reaction IrCp(CO)2* → IrCp(CO)* + CO* on Ir(111) precovered with 5.6 NH per nm², A = 1.61 nm²
functional: harmonic transition-state theory on optB88-vdW//rev-vdW-DF2
remark: the same calculation in rev-vdW-DF2 missed its lab check on clean surfaces' barriers; the layer rearranges into a lower form than its reference; the layer has a lower arrangement that the search missed; counts from the reactant's rearranged layer; the top may be too high, as its layer is in a higher form than the reactant's; the search may have missed a lower arrangement of the layer; may be too fast, as any rise to the separated fragments isn't counted
log₁₀ of the forward rate constant k_f (s⁻¹) at 200 °C: 6.1
log₁₀ of the forward rate constant k_f (s⁻¹) at 300 °C: 7.2
log₁₀ of the forward rate constant k_f (s⁻¹) at 400 °C: 8.0

the reaction Rh(acac)3* → Rh(CH3C(O)CHC(CH2)O)(acac)2* + H* on Rh(211) precovered with 5.6 O per nm², 1.78 nm² cell, acac: acetylacetonate
functional: harmonic transition-state theory on r2SCAN+rVV10//rev-vdW-DF2
remark: the same calculation in rev-vdW-DF2 missed its lab check on clean surfaces' barriers; the slab's lower magnetic state isn't used; may be too fast, as any rise to the separated fragments isn't counted
log₁₀ of the forward rate constant k_f (s⁻¹) at 200 °C: 8.6
log₁₀ of the forward rate constant k_f (s⁻¹) at 300 °C: 9.2
log₁₀ of the forward rate constant k_f (s⁻¹) at 400 °C: 9.7

SiClCH₃* → SiCH₃* + Cl* on the Ni/Si-terminated NiSi(010) surface (lattice parameters b < a < c)
functional: harmonic transition-state theory on optB88-vdW//rev-vdW-DF2
remark: the same calculation in rev-vdW-DF2 missed its lab check on barriers; the surface itself rearranges; the barrier may be too low, as DFT didn't follow the whole path
log₁₀ of the forward rate constant k_f (s⁻¹) at 200 °C: 8.3
log₁₀ of the forward rate constant k_f (s⁻¹) at 300 °C: 9.1
log₁₀ of the forward rate constant k_f (s⁻¹) at 400 °C: 9.6
log10 of the reverse rate coefficient in s⁻¹ per surface site at 300 °C, for unit coverages of the reacting species: 6.5

reaction Ru(Me-amd)2(CO)2* → Ru(Me-amd)(CO)2* + Me-amd* on Ru(10-15) precovered with 23.6 B per nm², 1.69 nm² cell, Me-amd: N,N'-dimethylacetamidinate
functional: harmonic transition-state theory on r2SCAN+rVV10//rev-vdW-DF2
remark: the same calculation in rev-vdW-DF2 missed its lab check on clean surfaces' barriers; the search may have missed a lower arrangement of the layer; the barrier may be too low, as DFT didn't follow the whole path
log₁₀ of the forward rate constant k_f (s⁻¹) at 200 °C: -1.5
log₁₀ of the forward rate constant k_f (s⁻¹) at 300 °C: 1.1
log₁₀ of the forward rate constant k_f (s⁻¹) at 400 °C: 2.8
log10 of the reverse rate coefficient in s⁻¹ per surface site at 300 °C, for unit coverages of the reacting species: -34.6
log10 of the reactive sticking coefficient at 300 °C: 0.0

the reaction MoO(acac)2(OH)* → MoO(acac)2* + OH* on Mo(111), acac: acetylacetonate
functional: harmonic transition-state theory on optB88-vdW//rev-vdW-DF2
remark: the same calculation in rev-vdW-DF2 missed its lab check on barriers; close to its periodic image, so may depend on the cell's size
log₁₀ of the forward rate constant k_f (s⁻¹) at 200 °C: 10.1
log₁₀ of the forward rate constant k_f (s⁻¹) at 300 °C: 10.7
log₁₀ of the forward rate constant k_f (s⁻¹) at 400 °C: 11.2
log10 of the reverse rate coefficient in s⁻¹ per surface site at 300 °C, for unit coverages of the reacting species: 11.0

the reaction Al(CH3)Cl2* → AlCl2* + CH3* on Al/Ru-terminated RuAl(110)
functional: harmonic transition-state theory on RPBE//rev-vdW-DF2
log₁₀ of the forward rate constant k_f (s⁻¹) at 200 °C: 8.8
log₁₀ of the forward rate constant k_f (s⁻¹) at 300 °C: 9.4
log₁₀ of the forward rate constant k_f (s⁻¹) at 400 °C: 9.8
log10 of the reverse rate coefficient in s⁻¹ per surface site at 300 °C, for unit coverages of the reacting species: 10.4
log10 of the reactive sticking coefficient at 300 °C: 0.0